Simulation summary

Ru(0001), with a full layer of H in fcc hollows, surface Ru atom (bonded to 2 H and 9 Ru, and to O of the adsorbate; level with the adsorbate-free surface's top heavy atom; one of 2 alike) beside intact adsorbed O3, coverage 0.99 per nm² by RPBE ΔSCF on r2SCAN+rVV10 geometries (remark: at best metastable, as a reacted form is lower; a bond of the surface opens) => Ru 3d5/2 binding energy (referenced to the Fermi level, calibrated to one measured line) 279.84 eV, ΔBE(Ru 3d5/2) vs. the substrate peak -0.15 eV